r2SCAN meta-GGA run on monoclinic LaLuSiO5 in P2_1/c, monoclinic finished: net magnetic moment = 0.00 μB/atom